| Crystal | Symmetry | Case | Functional | Remark | Result |
|---|---|---|---|---|---|
| dissociation of adsorbed SiH₃Cl into adsorbed SiH₃ and Cl on the Co-covered, Si-terminated CoSi₂(111) surface (5.4 Co nm⁻²) | - | surface cell area 1.12 nm² | harmonic transition-state theory on r2SCAN+rVV10//rev-vdW-DF2 | the same calculation in rev-vdW-DF2 missed its lab check on clean surfaces' barriers; the barrier may be too low, as DFT didn't follow the whole path | log10 of the reaction probability per gas-surface collision at 300 °C 0.0 |
| zircon (ZrSiO₄) | - | defect pair of N at the O position and N at the O position, charge -1, spin 1/2, about C1 symmetry, nucleus: O with 1 Si at 1.62 Å and 2 Zr at 2.21 to 2.24 Å, 2.87 Å from the atom with the most spin | HSE06 | this charge is never the stable one; the sign means little, as η is near 1 | ¹⁷O nuclear quadrupole coupling e²Qq/h 2.59 MHz; EFG asymmetry parameter η 0.93 |
| wurtzite ZnO | P63mc | Li on Zn's site next to Na on Zn's site, in its lowest form at each charge | HSEsol | not checked against measurements | relaxation volume in charge state -1 with the Fermi level at the valence band maximum 2.8 Å3; defect relaxation volume in charge state -1 at E_F = E_CBM 0.5 Å3; strain derivative of the defect formation energy, dE_f/dε, for biaxial tension in the (001) plane, q = -1, E_F at the VBM -18 meV/%; lowest slope of formation energy vs. tensile strain among defect orientations, uniaxial stress along [100], charge -1, Fermi level at the valence band maximum -11 meV/%; strain coefficient of the formation energy (tension positive) for uniaxial loading along [100] with free lateral relaxation, most positive over orientations, charge -1, Fermi level at E_V 6 meV/% |
| arsenic vacancy near the interface between Al₂O₃ and Ga-terminated GaAs(001) | - | distance into GaAs from interface 1 of 4.7 Å, interface 1 being the upper (001) face of GaAs with cation termination, against Al₂O₃, neighbours 4 Ga | HSE06 | one site in one model; the defect moves or rebonds away from this site; this method missed its lab check | U_eff = E(q+1) + E(q−1) − 2E(q) at q = -1 0.48 eV; U_eff = E(q+1) + E(q−1) − 2E(q) at q = -2 -0.44 eV |
| homogeneous gas-phase silylation step RuCl₄ + SiH₂Cl₂ → Ru(SiHCl₂)Cl₃ + HCl | - | - | transition-state theory with Eckart tunneling on ωB97M-V//ωB97X-D3(BJ) | not checked against measurements; a ground state's spin is unsure; part of the path wasn't followed, so the barrier may be higher; needs a change of spin, so may be far slower; a path in another spin may be far faster | base-10 logarithm of the high-pressure-limit probability of reaction per collision on the singlet potential energy surface at 100 °C -17.1; base-10 logarithm of the high-pressure-limit probability of reaction per collision on the singlet potential energy surface at 200 °C -14.5; base-10 logarithm of the high-pressure-limit probability of reaction per collision on the singlet potential energy surface at 300 °C -12.8; base-10 logarithm of the high-pressure-limit probability of reaction per collision on the singlet potential energy surface at 400 °C -11.6 |
| bixbyite In₂O₃ | - | F interstitial, μ_tot(q = +1) = 2 μB, μ_tot(q = 0) = 1 μB | DD-r2SCAN | the same atoms are lower as another defect; from an extrapolated curve; such barriers missed their lab check, and real ones can be far lower | classical barrier to electron trapping by the defect in charge state +1, from configuration-coordinate curves 0.46 eV; Marcus-theory energy barrier to electron capture, initial charge +1 0.83 eV |
| aqueous conversion of [Zr(C5H8NO4)(OH)3(H2O)] (octahedral, singlet, ligand bound by 2 carboxyl O, protonated at amine N) to [Zr(C5H7NO4)(OH)2(H2O)2] (pentagonal bipyramidal, singlet, ligand bound by 1 amine N and 2 carboxyl O) | - | balanced by liquid water; ligand, in any protonation state: L-glutamate | ωB97M-V/SMD//B3LYP-D4 with 12 explicit outer waters and a learned potential's vibrations | not checked against measurements; unsure by about 10 kJ/mol | change in standard Gibbs free energy at 25 °C 8.0 kJ/mol |
| wurtzite GaN | P63mc | B on Ga's site next to Mn on Ga's site, charge +2, spin 1, about Cs symmetry, nucleus: Ga with 4 N at 1.93 to 2.02 Å, 3.2 Å from the atom with the most spin, mean of 2 alike | r2SCAN on HSE06 geometries | the isotropic part lacks core polarization; in a test radical the isotropic part was over 25% off the all-electron value | gallium-69 contact hyperfine constant 21.6 MHz; axial hyperfine coupling constant b of ⁶⁹Ga (with A∥ = a + 2b) 1.70 MHz |
| HCOO adsorbed on Ru(0001) precovered with 1.3 (Cp) per nm² | - | 1.59 nm² cell | r2SCAN+rVV10//rev-vdW-DF2 | the same calculation in rev-vdW-DF2 missed its lab check on clean surfaces; the clean surface's cell may differ in width | change in adsorption energy relative to the clean surface (positive = weaker binding) -0.17 eV |
| C | Fd-3m | interstitial B, net spin 0 μB at charge +1 and 1 μB at charge 0, in a metastable form at charge +1 | r2SCAN | this method missed its lab check | E(+1/0) - E_VBM 0.71 eV; E_CBM - E(+1/0) 3.65 eV |
| reaction Ir(C2H4)2(Cp)* → Ir(cyclo[CCHCHCHCH])(C2H4)2* + H* on Ir(211) precovered with 5.5 H per nm² | - | surface cell area 1.82 nm² | r2SCAN+rVV10//rev-vdW-DF2 | the same calculation in rev-vdW-DF2 missed its lab check on clean surfaces' barriers; the barrier may be far too high, as the path may not begin at the reactant's lowest pose | TS energy vs. gas-phase reactant -2.89 eV; transition-state destabilisation relative to the clean surface, both energies referenced to the gas (positive = less stable) 1.67 eV |
| the aqueous cleavage of the Si-Ge bond of SiH2(OH)-GeH3 (a cluster model of SiGe) by water (helped by H3PO4) | - | 3 further explicit waters, etchant at 1 mol/L, direct path with no adduct | B3LYP-D4/C-PCM | this method missed its lab check; ωB97M-V's barriers for Ge and SiGe are far above those from measured etch rates | increase in Gibbs energy at 25 °C across the pair of points setting the barrier in ωB97M-V 101.3 kJ/mol |
| α-cristobalite SiO₂(101) surface with 4.9 single silanol groups per nm² | - | band of the skeletal bend at CH bonded to two C and Hf (mixed with the skeletal bend at C bonded to three C and Hf; Hf-C stretch of CH bonded to two C and Hf; the 3rd highest in wavenumber of 3 such; one mode per cell) at the reacting site after the step O-H* + Hf(MeCp)2Me(OMe) → O-Hf(MeCp)Me(OMe)* + MeCpH, cell area 1.6 nm² | PBEsol | not checked against measurements; the product may have lower forms; rough, from few k-points | total in-plane IR intensity per cell (both components added) 4.6 km/mol |
| V_As + O near the Al₂O₃/In₀.₅Ga₀.₅As(001) interface with cation termination | - | 2.0 Å inside In₀.₅Ga₀.₅As from interface 1, the cation-terminated top In₀.₅Ga₀.₅As (001) surface capped by Al₂O₃ | HSE06 | one site in one model; this method missed its lab check | Fermi-contact term A_iso for In-115, atom of highest spin density, q = 0 6593.3 MHz |
| ordered Hf₀.₅Zr₀.₅O₂ | Pc | defect pair of La at the Hf position and Mg at the Hf position, polar orthorhombic phase, Hf and Zr in alternate (001) planes, charge 0, spin 1/2, about C1 symmetry, nucleus: O with 2 Zr at 2.03 to 2.04 Å and 1 La at 2.36 Å, 2.61 Å from the atom with the most spin | HSE06 | a lower, rearranged state exists | isotropic hyperfine parameter a for ¹⁷O -6.06 MHz; electron–nuclear dipolar coupling constant T for ¹⁷O (A∥ = A_iso + 2T) -5.23 MHz; ¹⁷O nuclear quadrupole coupling e²Qq/h 0.99 MHz; EFG asymmetry parameter η 0.30; spin density integrated over the atom's Voronoi cell 0.029 electrons; l = 0 projected spin population in the atom's PAW sphere 0.001 electrons |
| 2×1-reconstructed Si(100) surface with each dimer atom capped by a single hydrogen atom | - | reaction Si-H* + Al(OMe)3 → Si-Al(OMe)2* + MeOH (ligand exchange on a hydrogen-ended surface), 1.18 nm² supercell | r2SCAN+rVV10 | - | saddle-point distance R(H···O) of the bond formed in the reaction 1.29 Å; saddle-point distance R(Al···Si) of the bond formed in the reaction 2.67 Å; TS bond length of the scissile Si-H bond 1.83 Å; TS bond length of the scissile Al-O bond 1.80 Å; lower bound for the imaginary frequency ν‡ at the saddle point 1067 1/cm |
| tetragonal NbAl₃ | I4/mmm | Sn at the Al position, lowest-energy inequivalent site | RPBE on r2SCAN geometries | not checked against measurements | Sn impurity formation energy, referenced to bulk Sn and bulk Al 0.91 eV |
| aqueous Zr–N bond cleavage by HF and H₃O⁺ in the ZrF₃-NHZr(OH)₃ cluster model of an oxidized zirconium nitride surface | - | pathway with the new ligand coordinating to the metal first, 3 additional explicit waters, preformed etchant complex at 1 mol/L | ωB97M-V/SMD//B3LYP-D4 | this method missed its lab check; the metal has fewer neighbors than in many solids, so may react far more easily than its film; the metal may hold too few waters; ωB97M-V's barriers on metals are below measured ones; forms with a further bridge, which can be much lower, were left out | gas-phase electronic energy component of the Gibbs free energy of activation at 25 °C 19.3 kJ/mol; solvation part of ΔG_act (continuum model, T = 25 °C) 34.5 kJ/mol; ZPE contribution to ΔG‡ at 25 °C -5.6 kJ/mol; finite-temperature enthalpy correction to the Gibbs free energy barrier (without ZPVE) at 25 °C 1.8 kJ/mol; −TΔS‡ at 25 °C -3.7 kJ/mol |
| surface reaction CH₃C(C)NCCH₂* → CH₃CC* + CH₂CN* on η2 CuAl(001) (Al/Cu termination, b < c < a setting) | - | - | rev-vdW-DF2 | not checked against measurements | reaction energy at infinite separation of the adsorbed species 0.11 eV |
| amorphous 2:1:1 indium-gallium-zinc oxide | - | Ga atom (bonded to 5 O; 3.51 Å from the defect) at an O vacancy (charge +2; the missing O was bonded to 2 Ga and 1 Zn; nearest metals Ga at 1.8 Å, Zn at 1.9 Å, Ga at 2.7 Å, Ga at 2.7 Å and Ga at 3.4 Å) | r2SCAN | such values missed their lab check; a learned potential made the glass | quadrupole interaction constant C_Q of the ⁷¹Ga nucleus 8.8 MHz; EFG asymmetry parameter η 0.26 |
| •N=Si2 center near the interface of Si₃N₄ on Si(001) | - | 1.6 Å into the amorphous Si3N4 from interface 2, total charge -1, reaction: N-H → bare N + H in a nearby bond | r2SCAN | one path at one site in one model; the bonds that change differ from those named; not checked against measurements | energy of the transition state relative to the neutral passivated site alone and an electron at the conduction edge of Si 2.84 eV |
| amorphous Si3N4 with 4.3 NH2 and 4.3 NH per nm² | - | etch step (*N)2(*NH)SiF + HF(g) → (*N)(*NH)SiF2 + *NH (HF breaking the Si-N back bond (to *N)), at the Si that starts bonded to F at 1.61, N at 1.70, N at 1.78 and N at 1.82 Å, whose 1.78 Å bond breaks, 1.16 nm² cell | transition-state theory on rev-vdW-DF2//r2SCAN+rVV10 | r2SCAN+rVV10 missed its lab check on barriers; a higher saddle may lie on the way; a proton is already shared or passed in the adsorbed state; its edge-sharing tetrahedra may be unusually reactive; one patch of a glass that a learned potential made; one site of one small amorphous model; the surface is metastable, as it has a lower form | log10 k (k in s⁻¹, reaction from the adsorbed state, 25 °C) -11.6; log10 k (k in s⁻¹, reaction from the adsorbed state, 250 °C) -1.1; log10 k (k in s⁻¹, reaction from the adsorbed state, 600 °C) 4.5 |
| rearranged form of amorphous HfO2 with F, then modified (O replaced by 2 F: 1.7 per nm²) | - | recoil ejection of HfF from the surface, kick along the outward normal to the group HfF as a whole, which has 1 Hf-O and 6 Hf-F bonds to the surface and whose Hf lies 1.76 Å below the highest atom, 1.19 nm² cell at 0 K, one trajectory after a recoil of 16.27 eV, the departing fragment being the kicked atoms with any ligands that hung on them, less any that have broken away | r2SCAN molecular dynamics | may be off, as the trajectory didn't conserve energy well; a learned potential made the glass | fragment rise at 143.41 fs 3.52 Å; fragment rise at 166.9 fs 4.01 Å; fragment rise at 193.82 fs 4.56 Å |
| an S vacancy with added N near the interface of amorphous HfO2 on monolayer WS2 | - | 1.5 Å into the monolayer WS2 from interface 1 | r2SCAN+rVV10 | one site in one model; shallow levels aren't counted | energetically favored charge state with E_F at the top of the valence band of monolayer WS₂ 0.00 e; stable charge state with the Fermi level at the conduction band minimum of monolayer WS₂ -1 e |
| perovskite BaTiO3 with 2 In for Ti and 1 O vacancy in 8 formula units | - | lowest arrangement found, stress-free, space group P1 | DD-PBE0 on r2SCAN+rVV10 geometries | not checked against measurements | calculated band gap E_g 4.2 eV |
| SiO₂ on (001) silicon | - | O atom (bonded to 2 Si at 1.64 to 1.66 Å with an angle of 154°; 2.2 Å from the defect's centre; 0.5 Å into the amorphous SiO2 from the interface) at a regular Si-Si bond with added F (charge -1; 0.3 Å into the amorphous SiO2 from the interface) in a stack | HSE06 | one small model of the interface; the passivant doesn't stay bonded at the defect | O IAO charge (ground state) -0.88 e |
| alpha-Al2O3 | R-3c | Os on Al's site, charge +3, spin 1, about C1 symmetry, nucleus: Al with 6 O at 1.79 to 2.10 Å, 2.92 Å from the atom with the most spin | PBEsol on HSE06 geometries | - | ²⁷Al quadrupolar coupling constant -4.10 MHz; spin density integrated over the atom's Voronoi cell 0.006 electrons |
| amorphous indium zinc oxide with an atomic In:Zn ratio of 2:1 | - | O atom (neighbours In at 2.10 Å (which has 3 O), In at 2.10 Å (5 O), In at 2.24 Å (6 O); 2.3 Å from the defect) at an O vacancy (charge 0; the missing O was bonded to 4 In; nearest metals In at 1.4 Å, In at 2.0 Å, In at 2.4 Å, In at 2.8 Å and Zn at 3.7 Å), spectrum broadened by 1 eV, photon energies calibrated using the experimental ZnO peak | r2SCAN with half a core hole | such values missed their lab check; a learned potential made the glass | O K-edge absorption threshold (taken at a cross-section of 0.25 Mb) 530.56 eV; centroid energy of the O K-edge absorption spectrum between 528 and 548 eV 538.16 eV; energy of the 1st of 4 peaks in the oxygen K-edge X-ray absorption spectrum 533.7 eV; O K-edge photoabsorption peak location (no. 2 of 4) 537.8 eV; energy of the 3rd of 4 peaks in the O K-edge XAS spectrum 544.7 eV; O K-edge XAS peak position (4th of 4 peaks) 547.2 eV |
| transition state of the gas-phase silylation Ru(acac)2(CO)2 + SiH2Cl2 → Ru(SiHCl2)(acac)(CO)2 + Hacac | - | singlet path; Hacac: acetylacetone (enol), acac: acetylacetonate | ωB97X-D3(BJ) | - | bond-breaking Ru···O distance 2.06 Å; Ru–O Mayer BO (bond being broken) 0.49; bond-breaking H···Si distance 1.81 Å; H–Si Mayer BO (bond being broken) 0.28; forming Ru–Si bond length 2.42 Å; MBO of the forming Ru–Si bond 0.76 |
| Br transfer from adsorbed SiH₂Br₂ to the Si/Ti-terminated C54-TiSi₂(131) surface (unit cell with a < b < c) to give SiH₂Br* and Br* | - | - | harmonic transition-state theory on optB88-vdW//rev-vdW-DF2 | the same calculation in rev-vdW-DF2 missed its lab check on barriers; it probably has a faster way to split | log10 of the reverse reaction rate per site in s⁻¹ at unit coverages and 300 °C 1.8; log10 of the reaction probability per gas-surface collision at 300 °C 0.0 |
| reaction Sc(MeCp)3* → Sc(cyclo[C(CH2)CHCHCHCH])(MeCp)2* + H* on Al/Sc-terminated Al3Sc(111) precovered with 10.3 Sc per nm² | - | surface cell area 2.03 nm² | r2SCAN+rVV10//rev-vdW-DF2 | the same calculation in rev-vdW-DF2 missed its lab check on clean surfaces' barriers; the surface itself rearranges; only an estimate, as no saddle converged; a reactant or product has no intact minimum; it binds differently on the clean surface | transition-state destabilisation relative to the clean surface, both energies referenced to the gas (positive = less stable) -3.45 eV |
| the aqueous cleavage of the Ge-Ge bond of Ge(OH)-Ge at a corner of a ten-atom cage cut from germanium and capped with H, as on a (111) face (a cluster model of germanium) by HF2⁻ | - | 3 further explicit waters, etchant at 1 mol/L, an alternative to the lowest path found, associative path | ωB97M-V/C-PCM//B3LYP-D4 | this method missed its lab check; rough, as a constrained structure stands in for a saddle; ωB97M-V's barriers for Ge and SiGe are far above those from measured etch rates | Δ‡G at 25 °C (greatest increase from the reactants or any preceding local minimum) 142.3 kJ/mol |